Calculated properties

With RPBE on rescaled r²SCAN geometries, we obtain for a substrate-free layer, 0.89 nm thick, parallel to the (0001) plane of hexagonal Re (rhenium) (space group P6<sub>3</sub>/mmc, hexagonal) (4-atomic-layer-thick film) (remark: not checked against measurements) an excess energy over the bulk crystal (0 K) of 0.492 eV/atom and an excess energy per nominal surface area (0 K) of 2.35 J/m².

Calculations on Ta-for-Al substitution at the CSL interface of RuAl(110) and TiN(111) (Ti-terminated) (interfacial solute density of one atom per 1.64 nm², 13:21 surface cells in coincidence at 11.3°, TiN side strained by 1.7% and -1.2%) with DFT-r2SCAN (remark: this method missed its lab check; an idealized interface, with no sites tried inside the TiN; the conductor would break within itself first) yield a Rice-Wang change in the work of separation per solute atom (negative if embrittling) (solute on the RuAl fracture surface) of -0.16 eV and a change in the work of separation per area (solute on the RuAl fracture surface) of -0.02 J/m².

With r²SCAN on HSE06 geometries, we obtain for the Sn<sub>Ga</sub>-C<sub>O</sub> complex in β-gallium sesquioxide (charge 0, spin 1/2, on the Ga site with 6 O at a mean 2.00 Å and the O site with 3 Ga at a mean 1.87 Å, about Cs symmetry, nucleus: O with 3 Ga at 1.84 to 1.97 Å, 2.95 Å from the atom with the most spin) (remark: this charge is never the stable one) a quadrupole coupling eQVzz/h of ¹⁷O of 6.40 MHz and a net spin on the atom (in its Voronoi cell) of 0.036 electrons.

With PBEsol on r²SCAN+rVV10 geometries, we obtain for a slab model of the antipolar orthorhombic Pbca ZrO<sub>2</sub> (210) surface (free-standing, 8 cation layers) (indexed in a 10.1 × 5.3 × 5.1 Å basis, double-sided H<sub>2</sub>O adsorption, 3 per side per 74 Å² cell) (remark: the same calculation in r2SCAN+rVV10 missed its lab check) a surface energy (mean of both faces, relative to the crystal and free H2O at 0 K) of 0.4 J/m² and an energy change from the bare film (per H2O taken up, negative if favorable) of -1.643 eV.

Calculations on polar orthorhombic (Pca21) HfO<sub>2</sub> with Y on 6.25% of the cation sites and Mo on 3.12% of the cation sites (zero stress, single Hf<sub>29</sub>Y<sub>2</sub>MoO<sub>64</sub> SQS cell, homogeneous polarization switching with polar and spacer layers interchanged) with DFT-r2SCAN (remark: not checked against measurements; another path to the same state is lower) yield a switching barrier of 55.6 meV per formula unit.

Calculations on the reaction I(g) → I(surface) on Ru(10-10) surface carrying 13.1 adsorbed iodine atoms per nm², with no termination before adsorption (0.92 nm² supercell) with r²SCAN+rVV10 (remark: this method missed its lab check; a rebuilt layer, which a real surface needn't reach; its electronic state is in doubt; r2SCAN+rVV10's magnetism here may be an artefact) yield a mean reaction energy (from zero up to this coverage) of -2.41 eV.

With LAK on r²SCAN geometries, we obtain for a Ga atom (bonded to 5 O; 2.36 Å from the defect) at an O vacancy holding two H (charge +2; as one H on metal and a hydroxyl; the missing O was bonded to 3 Ga; nearest metals Ga at 1.9 Å, Ga at 2.0 Å, Ga at 2.4 Å, In at 3.3 Å and Ga at 3.3 Å) in a-In-Ga-O (cation ratio In:Ga = 1:1) (remark: such values missed their lab check; a learned potential made the glass) a quadrupole coupling C_Q of ⁷¹Ga of 18.8 MHz.

With PBEsol ΔSCF on r²SCAN+rVV10 geometries, we obtain for an O atom (bonded to C and Si of the surface) of reacted atomic O (turned into CH3O (with CH3 from the slab, on Si)) on amorphous SiO<sub>2</sub> (OSiMe3: 2.1 nm⁻², OH: 2.1 nm⁻²) (adsorbed at a surface density of 0.69 × 10¹⁴ per cm²) (remark: its lab check passed, but had no case like this; one small patch, and a learned potential made the glass; the surface is metastable, as it has a lower form; other products may be lower) a core-level O 1s binding energy (from the vacuum level of the adsorbate-free surface, calibrated to one measured line) of 537.02 eV and a core-level O 1s binding-energy shift (relative to the substrate's own line) of -0.52 eV.

Calculations on atomic H adsorbed on Al-terminated γ-TiAl(110) precovered with 17.5 F per nm² (supercell area of 1.37 nm²) with rev-vdW-DF2 (remark: the surface itself rearranges; the layer has a lower arrangement that the search missed; the search may have missed a lower arrangement of the layer; may include a further rebuilding of the surface) yield a net Bader charge on the adsorbate of -0.81 e, a work function change on adsorption of -0.02 eV and a highest harmonic wavenumber of the adsorbate of 1260 cm-1.

Calculations on an isolated W adatom on Cu(111) under 1.5% biaxial tensile strain with DFT-PBEsol (remark: the same calculation in r2SCAN+rVV10 missed its lab check on metal adatoms) yield an adsorption energy from the free atom (negative if bound) of -3.621 eV.

Calculations on the reaction HCOOH* → HCO* + OH* on Mo(110) precovered with 2.3 acac per nm² (1.75 nm² cell, acac: acetylacetonate) with RPBE//rev-vdW-DF2 (remark: not checked against measurements; the layer rearranges into a higher form than its reference, and a lower one may exist; the layer rearranges into a lower form than its reference; the layer has a lower arrangement that the search missed) yield a reaction energy (each species adsorbed separately) of -1.39 eV.

Calculations on the band of the Hf-F stretch of F bonded to Hf and Mo (mixed with the symmetric Mo-F stretch of F bonded to Hf and Mo; the highest in wavenumber of 3 such; one mode per cell) at the reacting site after the step MoF6 → MoF5* + F* on clean (-111) surface of HfO<sub>2</sub> in the monoclinic phase (1.3 nm² surface cell) with DFT-PBEsol (remark: not checked against measurements; other bonds also changed, which the equation doesn't show; the product may have lower forms; rough, from few k-points) yield an infrared intensity (per cell, summed over both in-plane directions) of 5.2 km/mol.